compound & symmetry & system & theory & remark & result \\
\hline
first transition state of Al-N bond breaking in the aqueous etching of AlN by HF (modeled with the Al(OH)F(H₂O)-NHAl(OH)₂(H₂O) cluster) & - & 3 further explicit waters, etchant at 1 mol/L, a path on which the metal first binds the new group; at this point: Al-F forms & B3LYP-D4/C-PCM & - & distance between the central Al and the leaving N 1.901 Å; modulus of the imaginary frequency ωi 125 cm-1; length of the forming Al–F bond 2.580 Å; ∠(forming bond, bond to LG) 78 deg \\
freestanding (111)-oriented monoclinic Hf₀.₅Zr₀.₅O₂ (P21/c) thin film with a thickness of 6 cation layers & - & Hf and Zr in alternate planes, bare, doped with 2 N for O and 1 O vacancy per 49 Å² cell, dopants in the outermost cation layer & r2SCAN on r2SCAN+rVV10 geometries & not checked against measurements & N solution energy E_sol (NH₃ as source, H₂O as by-product) 2.690 eV per N; change in E_vac(dopant side) − E_vac(far side) due to doping -0.78 eV \\
zinc-blende InP & - & cadmium dopant on an indium site paired with a phosphorus-on-indium antisite defect, in its lowest form at each charge & HSE06 hybrid DFT & - & relaxation volume at charge -1, Fermi level at the top of the valence band -12.3 Å^3; relaxation volume at charge -1, Fermi level at the bottom of the conduction band -26.5 Å^3; lowest (most negative or least positive) strain derivative of the formation energy among defect orientations, (001) biaxial tension, charge state -1, Fermi level at the valence band maximum 45 meV/%; maximum dE_f/dε over defect orientations for biaxial tensile strain in the (001) plane, q = -1, EF at the VBM 52 meV/%; minimum ∂E_form/∂ε over orientations, uniaxial tension along [110] with lateral relaxation, charge state -1, Fermi level at Ev -10 meV/%; upper limit over orientations of the formation energy vs. tensile strain slope, uniaxial stress along [110], charge -1, Fermi energy at the valence band edge 59 meV/% \\
O-site F dopant in amorphous InGaZnO (In/Ga/Zn = 1/4/1) & - & at an O site originally bonded to Ga at 1.82 Å, Ga at 2.03 Å, Ga at 2.18 Å, In at 2.34 Å & HSE06 (relaxed in HSE06) & a learned potential made the glass; not checked against measurements; one site in one model & energy change on filling the oxygen vacancy from ½F₂ (charge 0 before and +1 after, Fermi level at the conduction band edge, negative if favourable) -4.07 eV; energy change on filling the oxygen vacancy from ½F₂ (charge +2 before and +1 after, Fermi level at the conduction band edge, negative if favourable) -4.74 eV \\
diamond (C) & - & substitutional chromium dopant, charge -1, 1 unpaired electron, no free-carrier scattering, 1e20 defects/cm³, 300 K, relaxation-time approximation & HSE06 (partly with r2SCAN force constants) + T-matrix and Boltzmann transport & the same calculation in r2SCAN missed its lab check on dopants that give free carriers; leaves out scattering by the defect's spin or reorientation; rough, as its electronic state depends on the k-points & phonon frequency at 50% cumulative lattice thermal conductivity 5.3 THz; phonon mean free path at 50% cumulative thermal conductivity 1200 nm \\
MoCl₅ adsorbed on hydroxylated wurtzite ZnO(0001) with 5.6 bridging OH per nm² & - & coverage 0.92 per nm², intact & r2SCAN+rVV10 & partly dissociated, with a bond stretched by over 18%; the slab has an unscreened polarization field; at best metastable, as a reacted form is lower in r2SCAN+rVV10; a bond of the surface opens & shortest Cl-Zn bond length between adsorbate and surface 2.30 Å; shortest Mo-O bond length between adsorbate and surface 1.73 Å; shortest hydrogen bond donated by surface O-H groups, H···Cl distance 2.29 Å; largest Mo-Cl bond length change upon adsorption 0.441 Å \\
Hf(NMe2)4 adsorbed on hydroxylated monoclinic ZrO2(001), with 7.5 bridging OH per nm² & - & coverage 0.93 per nm², intact & RPBE-D3//r2SCAN+rVV10 & not checked against measurements; at best metastable, as a reacted form is lower in r2SCAN+rVV10 & adsorption energy (negative if bound) -1.55 eV \\
amorphous oxide of In and Ga in the atomic ratio 1:2 & - & O atom (bonded to 2 In and 1 Ga at 1.84 to 2.09 Å), defect-free, quenched sample 3 & LAK on r2SCAN geometries & such values missed their lab check; a learned potential made the glass & ¹⁷O quadrupole coupling constant (C_Q) 4.59 MHz \\
cubic ordered In₀.₂₅Al₀.₇₅P & P-43m & platinum dopant on an aluminum site, an ordered alloy & r2SCAN meta-GGA & the spin is unsure & number of unpaired electrons per defect of charge +2 1; number of unpaired electrons per defect of charge +1 0.0; number of unpaired electrons per defect of charge 0 1; number of unpaired electrons per defect of charge -2 1; local magnetic moment on the Pt atom in charge state +2, within its PAW sphere 0.22 μ_B; local magnetic moment on the Pt atom in charge state 0, within its PAW sphere 0.29 μ_B \\
monolayer H-WTe2 on a polar monolayer of CuInP2S6 & - & √3×√3 on 1×1 cells, rotated by 30°, the polar layer strained to fit, the polar layer's dipole towards H-WTe2, which lies on its side with the Cu & r2SCAN+rVV10 & not checked against measurements & VBM relative to the vacuum level above, at Γ of the folded supercell Brillouin zone -4.888 eV; proportion of the valence-band-edge state localised in layer 1 from the bottom 0.00 %; proportion of the valence-band-edge state localised in layer 2 from the bottom 100 %; conduction-band minimum (CBM) at Γ in the folded zone, measured from the upper vacuum level -3.829 eV; proportion of the conduction-band-edge state localised in layer 1 from the bottom 94 %; proportion of the conduction-band-edge state localised in layer 2 from the bottom 6 % \\
sapphire (Al₂O₃) & - & bismuth dopant on an aluminum site, charge -1, spin 1/2, about C3 symmetry, nucleus: O with 3 Al at 1.81 to 1.91 Å and 1 Bi at 2.14 Å, 2.14 Å from the atom with the most spin, mean of 3 alike & HSE06 hybrid DFT & - & smallest-magnitude principal value of the ¹⁷O hyperfine tensor 3.93 MHz; principal component of A(¹⁷O) with the second-largest magnitude 5.49 MHz; ¹⁷O HFC principal value Aii (greatest in magnitude) -6.41 MHz; core-polarization contribution to the ¹⁷O isotropic hyperfine coupling constant 1.83 MHz \\
reaction Al(C2H5)2(EtCp)* → Al(C2H5)(EtCp)* + C2H5* on Al/Ru-terminated RuAl(110) & - & - & RPBE//rev-vdW-DF2 & an adsorbate's ring lies on the surface, and has nearly left its metal; the top lies below the separated reactants or products & ETS − EIS, with the adsorbed reactant as initial state -0.20 eV \\
InGaZnO₄ in the amorphous phase & - & In atom (with a share of the trapped electrons; neighbours O at 2.16, 2.17, 2.22, 2.26 and 2.30 Å; nearest metal In at 3.03 Å; 1.9 Å from the defect) at an O vacancy with one H 2.4 Å away (charge -1; as H on metal; the missing O was bonded to 3 In and 1 Ga; the metals nearest to the vacant site are Ga at 1.4 Å, In at 1.9 Å, In at 2.1 Å, In at 2.5 Å and Ga at 3.4 Å) & LAK ΔSCF on r2SCAN geometries & not checked against measurements; a learned potential made the glass; it may ionize in a larger cell; metals trap two of the electrons, and in HSE06 such forms are almost never as stable as charge +1; without the cell's charged background, about 0.2 eV higher per unit of positive charge & In 3d binding energy relative to the average for indium in the defect-free film -0.32 eV \\
O-vacancy defect in an a-Sn-Zn-O film composition of Sn:Zn = 1:2 (atomic) & - & - & DD-PBE0 & a learned potential made the glass; leaves out levels buried in the valence band; some of its traps are shallow in r2SCAN, and may ionise in a larger cell & site-to-site spread (SD) of the occupied defect Kohn-Sham eigenvalue, charge state 0 0.37 eV \\
solid Al2Co(acac)4(OiPr)4 & - & molecular crystal, space group C2/c, 2 formula units per primitive cell & rev-vdW-DF2 & - & average Al–O bond length 1.899 Å; average Co–O bond length 1.952 Å; shortest H···H contact between neighboring molecules 2.12 Å; shortest C···C contact between neighboring molecules 3.36 Å; nearest C–H distance between neighboring molecules 2.80 Å \\
the aqueous oxidation of the Si-Ge bond of SiH2(OH)-GeH3 (a cluster model of SiGe) by H2SO5 & - & 3 further explicit waters, etchant at 1 mol/L, its parts already together, multistep oxidation & ωB97M-V/SMD//B3LYP-D4 & this method missed its lab check & electronic energy of the pre-reaction complex with respect to the separated reactants -33.4 kJ mol⁻¹; electronic energy of the intermediate adduct with respect to the isolated reactants -5.3 kJ mol⁻¹; electronic energy of the second transition state relative to the separated reactants (Si-O forms, Ge-O forms, Si-Ge breaks, O-O breaks and H transfer) 31.2 kJ/mol; electronic energy of the product complex relative to the isolated reactants -518.9 kJ mol⁻¹ \\
bilayer of α-In2Se3-type In2S3 (fourfold side up) on α-In2Se3-type In2S3 (fourfold side down) in AbBcA AcBbA stacking & - & at +2% biaxial strain, sites lettered from the bottom, anions in capitals & optB86b-vdW & not checked against measurements & E − E(AbBcA BaCcB) 114.10 meV per unit cell; perpendicular distance between facing atomic planes of neighbouring layers 3.703 Å \\
amorphous oxide of In and Ga in the atomic ratio 1:1 & - & Ga atom (bonded to 4 O at 1.77 to 1.88 Å), defect-free, quenched sample 8 & LAK on r2SCAN geometries & such values missed their lab check; a learned potential made the glass; the sign means little, as η is near 1 & quadrupole interaction constant C_Q of the ⁷¹Ga nucleus 17.2 MHz \\
the reaction SiH3CH3* → SiH2CH3* + H* on Ni/Si-terminated NiSi(111) precovered with 1.9 dmap per nm² & - & 1.54 nm² cell, dmap: 1-dimethylamino-2-propoxide & harmonic transition-state theory on optB88-vdW//rev-vdW-DF2 & the same calculation in rev-vdW-DF2 missed its lab check on clean surfaces' barriers; the layer rearranges into a lower form than its reference; the layer has a lower arrangement that the search missed; the saddle has no imaginary mode on a rigid slab; the barrier may be too low, as DFT didn't follow the whole path & common logarithm of the rate constant of the back reaction in s⁻¹ per site, at 300 °C and unit coverages 1.0 \\
bare Ni(111) substrate & - & ordered monolayer of the carboxylic acid C12H25NO2 (R-COOH → RCOO* + ½ H2, R = 11-aminoundecyl), 5.5 molecules per nm², 2 per cell & rev-vdW-DF2 & not checked against measurements & monolayer formation energy per molecule from the uncoated substrate and the vapor (negative values favorable) -1.78 eV; SAM formation energy per area vs the unfunctionalized surface and gas-phase precursor (favorable when negative) -9.8 eV/nm²; surface work function prior to functionalisation 5.37 eV \\
C₂H₄ adsorbed on (110)-oriented, Al/Rh-terminated RhAl after prior adsorption of 4.0 Al(CH₃) per nm² & - & 1.01 nm² cell & r2SCAN+rVV10//rev-vdW-DF2 & the same calculation in rev-vdW-DF2 missed its lab check on clean surfaces; the layer rearranges into a lower form than its reference & adsorption energy E_ads (negative = bound) -1.21 eV; E_ads − E_ads(clean surface), positive if weaker 0.07 eV \\
single O vacancy in the near-interface region of an amorphous Al₂O₃/(-201)-oriented β-Ga₂O₃ structure & - & 0.7 Å into the amorphous Al2O3 from interface 2, total charge +2, reaction: H in the O vacancy + H on a nearby anion → the vacancy + H2 & HISS + transition-state theory with a kT/h prefactor & one path at one site in one model; not checked against measurements & log10 kr (s⁻¹, ZPE-corrected, T = 125 °C) 10.8; log10 kr (s⁻¹, ZPE-corrected, T = 400 °C) 11.9 \\
amorphous In-Ga-Zn oxide (In:Ga:Zn = 10:1:1) & - & Ga atom (bonded to 4 O; 3.60 Å from the defect) at interstitial H (charge -1; as H on metal; nearest metals In at 1.9 Å, In at 2.0 Å, Zn at 2.5 Å, In at 3.0 Å and In at 3.6 Å) & LAK on r2SCAN geometries & such values missed their lab check; a learned potential made the glass; usually not the lowest form at this charge & quadrupole interaction constant C_Q of the ⁷¹Ga nucleus -18.8 MHz \\
Ga vacancy near the interface of an Al₂O₃ layer on an In₀.₅Ga₀.₅As(110) substrate & - & 1.0 Å into the In0.5Ga0.5As from interface 1, the upper (110) face of In0.5Ga0.5As against Al2O3, at a site bonded to 3 As + 1 O & HSE06 hybrid DFT & one site in one model; one charge is only metastable; the defect moves or rebonds away from this site; includes a wider rearrangement of the stack; not converged with the cell's size; this method missed its lab check; includes rebonding & ET,vert(+2→+1) − EV(In₀.₅Ga₀.₅As) 0.49 eV; E_relax after vertical transition (+2 → +1) 0.78 eV; mass-weighted displacement ΔQ between charge states +2 and +1 10.0 amu^½ Å \\